Simulation summary

Within DFT-PBEsol, Si$_3$CGe$_2$ (Imm2) is found to have a mean density of states in a window of roughly ±0.2 eV centred on E$_F$ of 0.090 states/eV per atom.

Within DFT-PBE, the (101) surface plane of Ta$_2$Si (I4/mcm) (thickness t = 5.9 Å) is found to have a mean density of states in a window of roughly ±0.2 eV centred on E$_F$ of 0.903 states/eV per atom.

Within DFT-PBE, the (100) surface plane of SnCuAg$_2$ (Pmn2$_1$) (thickness t = 9.5 Å) is found to have a mean density of states in a window of roughly ±0.2 eV centred on E$_F$ of 0.248 states/eV per atom.

Within DFT-PBEsol, ordered Zr$_{0.5}$Ti$_{0.5}$Si (Pmn2$_1$) is found to have a mean density of states in a window of roughly ±0.2 eV centred on E$_F$ of 0.295 states/eV per atom.